Sr2GeSe2S2 (Ama2) / r2SCAN meta-GGA / NLO coefficient d_powder: 13.8 pm/V / d_max for E(2ω) ∥ E(ω): 19.6 pm/V / Miller coefficient: 0.191 pm/V